When the RuSiY (100) surface [P4/nmm, No. 129] (18.7 Å thick layer) is calculated with r2SCAN+SOC, the work function is 3.7 eV.
We ran PET-MAD-S 1.6 (machine-learned potential) on Ba2InSr [P4/mmm, No. 123] and found that its elastic constant C44 is 10.52 GPa and its Poisson's ratio (Hill average) is 0.220.
We ran MACE-MPA-0 (machine-learned potential) on ordered Hf0.25Zr0.5Ti0.25N [P-6m2, No. 187] (remark: without LO-TO splitting) and found that its top optical phonon is 598 cm-1.
When Ca2RuSi2 [C2/m, No. 12] is calculated with PBEsol, the density of states within about 0.2 eV of the Fermi level is 0.517 states/eV per atom.
We ran r²SCAN on a Ge-on-Sb substitution (Ge_Sb) in Ba2LaO6Sb [C2/m, No. 12] (1/4 substitution) and found that its calculated widest gap near the Fermi level is 4.594 eV and its calculated gap between filled and empty levels is 0.072 eV.
When Al7As6Sb [R3m, No. 160] is calculated with r²SCAN, the lattice constant a is 4.064 Å and the lattice constant c is 69.78 Å.
We ran HSE12 on N substituting for O in Cs4RhO4 [C2/m] (1 in 16) and found that its calculated widest gap near the Fermi level is 2.168 eV, its calculated gap between filled and empty levels is 2.168 eV, its net spin moment of the cell is 9 μB and its largest spin moment on one atom is 1.755 μB.
We ran vdW-DF-cx on Si substituting for Sn (site 1 of 2) in SnGe [P-4m2] (1 in 16) (remark: doubtful: it includes the strain energy of another functional's geometry) and found that its substitution energy is 0.2 eV.